DFT results

[r²SCAN+rVV10] CoMnO₅P [C2/c]: ΔH_f = -2.08 eV per atom
[DFT-r2SCAN] NiMo₃B₃ [Cmcm]: ΔH_f = -0.51 eV per atom
[r²SCAN+rVV10] KMoBr4 [P2/c]: cell volume per atom = 32.2 Å³/atom
[DFT-r2SCAN] TaSiO4 [I41/amd]: magnetization M = 0.00 Bohr magnetons per atom